Computed values

MEAM (force field) predicts that Mn2FeCo [Imm2] has a lowest Γ-point phonon frequency excluding acoustic modes (imaginary reported as negative) of 89.24 cm⁻¹.
PBEsol predicts that B4P3As [R3m] has a lowest Γ-point phonon frequency excluding acoustic modes (imaginary reported as negative) of 136.6 cm⁻¹, a mean clamped-ion dielectric constant of 9.451, an orientationally averaged refractive index in the long-wavelength limit of 3.074 and a birefringence Δn (n_e − n_o) of 0.012.
LC-ωPBE+SOC predicts that Ca2AuP [R3m] has a lowest Γ-point phonon frequency excluding acoustic modes (imaginary reported as negative) of 64.04 cm⁻¹.
MACE-MPA-0+D3(BJ) (machine-learned potential) gives MgSnSb2O8 [C2/m] a lowest Γ-point phonon frequency excluding acoustic modes (imaginary reported as negative) of 95.45 cm⁻¹.
LDA gives FeAgCu2 [I-4m2] a lowest Γ-point phonon frequency excluding acoustic modes (imaginary reported as negative) of 147.2 cm⁻¹.
r2SCAN predicts that CrCoFe6 [I4/mmm] (remark: doubtful) has a lowest Γ-point phonon frequency excluding acoustic modes (imaginary reported as negative) of 188.6 cm⁻¹.
PET-OMAD-S+D3(BJ) (machine-learned potential) predicts that MgZn5S3Te3 [P3m1] has a lowest Γ-point phonon frequency excluding acoustic modes (imaginary reported as negative) of 26.82 cm⁻¹.
PBEsol predicts that RbLiZrF6 [P312] has a lowest Γ-point phonon frequency excluding acoustic modes (imaginary reported as negative) of 64.66 cm⁻¹, a mean clamped-ion dielectric constant of 2.029, an orientationally averaged refractive index in the long-wavelength limit of 1.424 and a birefringence Δn (n_e − n_o) of -0.021.